Q: What does r2SCAN meta-GGA give for Al$_{3}$Sc (L12, Cu3Au structure type), Σ5 (210)[001] symmetric tilt GB, Mo on Al site (substituting on the most compressed Al site, one solute atom per 1.12 nm²) (remark: not checked against measurements)?
A: The energy change on moving the solute from a substitutional site in bulk Al$_{3}$Sc to the segregation site is -0.48 eV.